{"compound": "Au1 Ca1 Cu1 Si2", "space_group": "I4̄m2, tetragonal", "method": "MACE-MPA-0 (machine-learned potential)", "enthalpy of formation [eV/atom]": -0.44}
{"compound": "Ru2CuAl", "space_group": "Pmmm", "method": "GGA-PBEsol", "c-axis Drude plasma frequency [eV]": 6.264, "orientation-averaged ρλ product [10⁻¹⁶ Ω m²]": 5.068, "basal-plane resistivity scaling figure of merit (ρ_0λ) [10⁻¹⁶ Ω m²]": 4.861, "ρ_0λ along c [10⁻¹⁶ Ω m²]": 5.538, "ν (Hill average)": 0.314, "polycrystalline P-wave velocity [km/s]": 6.183}
{"compound": "P1 Ta1", "space_group": "I4₁md, tetragonal", "system": "-3.6% uniaxial strain along [001], other dimensions held", "method": "r²SCAN", "average nearest-neighbour interatomic distance [Å]": 2.489, "smallest first-neighbour distance of phosphorus [Å]": 2.489, "largest P–ligand distance in the first coordination shell [Å]": 2.514}
{"compound": "ordered Mg₀.₄Zn₀.₆S", "space_group": "R3m, rhombohedral", "method": "r²SCAN", "lowest ω_opt(Γ) (< 0 if imaginary) [1/cm]": 48.01, "orientationally averaged electronic relative permittivity ε_r,∞": 4.697, "n_∞ (orientational average)": 2.167, "birefringence (n_e − n_o)": -0.028}